First-principles data

Task: estimate the r2SCAN+U result for Ca4FeO5 (C2/m).
Answer: formation energy -2.90 eV/atom

Q: What does DFT-r2SCAN give for BaGaSnH (P3m1, No. 156)?
A: The formation energy is -0.62 eV/atom.

Q: What does DFT-r2SCAN give for Cu3(BO3)2 (P-62m, No. 189)?
A: The formation energy is -1.47 eV/atom.

Q: What does DFT-r2SCAN give for Th2Re2O11 (I4/mmm)?
A: The formation energy is -2.45 eV/atom.

Q: What does rev-vdW-DF2 give for ZrNBr (Pmmn)?
A: The formation energy is -1.73 eV/atom.

Task: estimate the DFT-PBE result for HfSi3C4 (R3m, No. 160).
Answer: formation energy -0.11 eV/atom

Q: What does DFT-PBE give for Sr2MgTeO6 (I4/m, No. 87)?
A: The formation energy is -2.27 eV/atom.

Q: What does DFT-r2SCAN give for Bi2OCl2F2 (C2/m, No. 12)?
A: The formation energy is -1.78 eV/atom.

Task: estimate the r2SCANh result for AgHTeO3 (P2_1, No. 4).
Answer: formation energy -0.78 eV/atom

Task: estimate the DFT-r2SCAN result for CoThS3 (Cmcm).
Answer: formation energy -1.50 eV/atom

Task: estimate the DFT-r2SCAN result for BaHgIn (Pnma, No. 62).
Answer: formation energy -0.59 eV/atom

Q: What does r2SCAN+rVV10 give for Na3Ag3W2O6F6 (R-3, No. 148)?
A: The formation energy is -2.23 eV/atom.

Q: What does DFT-r2SCAN give for NbBe2C2 (P-3m1, No. 164)?
A: The formation energy is -0.36 eV/atom.

Task: estimate the DFT-r2SCAN result for CaP4 (P21/c).
Answer: formation energy -0.60 eV/atom

Q: What does r2SCAN+rVV10 give for CrO3 (Pnma, No. 62)?
A: The formation energy is -1.62 eV/atom.
In the lab, CrO3 (Ama2) shows a formation enthalpy of -578 kJ/mol (298 K).

Q: What does r2SCAN+rVV10 give for Ca2BeP2 (Ibam)?
A: The formation energy is -1.16 eV/atom.

Task: estimate the DFT-r2SCAN result for Hf2W2Os3 (I4/mmm).
Answer: formation energy -0.26 eV/atom

Task: estimate the DFT-PBE result for Cs2Zn3As3 (P-62m, No. 189).
Answer: formation energy -0.29 eV/atom

Q: What does DFT-r2SCAN give for Cs2HgAuF6 (I4/mmm)?
A: The formation energy is -2.03 eV/atom.

Task: estimate the DFT-r2SCAN result for Gd4Mg3Co2 (P2/m, No. 10).
Answer: formation energy -0.09 eV/atom

Task: estimate the r2SCAN+rVV10 result for TlBiSe2 (R-3m, No. 166).
Answer: formation energy -0.44 eV/atom

Task: estimate the DFT-r2SCAN result for K4(CO3)(O2) (Cm, No. 8).
Answer: formation energy -1.58 eV/atom

Task: estimate the DFT-r2SCAN result for Ba2Rh4As3P (P4mm).
Answer: formation energy -0.98 eV/atom

Task: estimate the r2SCAN+rVV10 result for Tl2NbOF5 (I4mm, No. 107).
Answer: formation energy -2.70 eV/atom

Q: What does DFT-r2SCAN give for L21 LaAg2In?
A: The formation energy is -0.40 eV/atom.

Task: estimate the r2SCAN+U result for KNa4F5 (R-3m, No. 166).
Answer: formation energy -2.93 eV/atom

Task: estimate the DFT-r2SCAN result for Mg2VO3 (Cm).
Answer: formation energy -2.71 eV/atom

Q: What does DFT-PBE give for PtP (P6_3/mmc, No. 194)?
A: The formation energy is -0.27 eV/atom.

Q: What does r2SCAN+rVV10 give for Pb2FeMoO6 (Fm-3m, No. 225)?
A: The formation energy is -1.72 eV/atom.

Q: What does DFT-r2SCAN give for Ruddlesden-Popper K3Co2F7?
A: The formation energy is -2.66 eV/atom.

Q: What does DFT-r2SCAN give for Zr4Pt2N (Fd-3m, No. 227)?
A: The formation energy is -1.31 eV/atom.

Task: estimate the r2SCAN+U result for MnAuF5 (P4/mmm, No. 123).
Answer: formation energy -1.96 eV/atom